DFT results

We ran LAK on KBiTi₂O₆ in Fm3̄m, No. 225 and found that its calculated direct band gap is 2.288 eV. As measured, K0.5Bi0.5TiO3 (alloy, P4mm) has an optical gap of 3.01 eV (ceramic, direct-gap Tauc plot, UV-visible Tauc plot).
When WSTe in R3m (+2.25% shear strain between [0001] and [1-100]) is calculated with GW (G₀W₀@PBE), the calculated direct band gap is 2.071 eV.